Computed values

When HgCd2Zn2S5 (space group R3m) (+2% biaxial strain in the (0001) plane) is calculated with PBE, the lattice constant a is 4.134 Å, the lattice constant c is 49.48 Å, the density is 4.872 g/cm³, the mean distance to the nearest neighbour is 2.459 Å, the shortest distance from Cd to its first shell of neighbours is 2.551 Å and the longest distance from Cd to its first shell of neighbours is 2.564 Å.
We ran PBEsol on Ru2CaSrO6 (space group Imm2, no. 44) (+1% [100] uniaxial strain) and found that its lattice constant a is 5.514 Å, its lattice constant b is 7.685 Å, its lattice constant c is 5.508 Å, its density is 6.059 g/cm³, its mean distance to the nearest neighbour is 2.052 Å and its shortest distance from O to its first shell of neighbours is 1.962 Å.
We ran PBEsol on Ni5PtFe4 (space group P2/m, no. 10) and found that its lattice constant a is 6.141 Å, its lattice constant b is 2.538 Å, its lattice constant c is 7.545 Å, its density is 10.45 g/cm³, its mean distance to the nearest neighbour is 2.462 Å and its β of the conventional cell is 105.9 °.
When Re4GdSi6 (space group I-42m, no. 121) is calculated with PBE+U, the lattice constant a is 6.488 Å and the lattice constant c is 9.115 Å.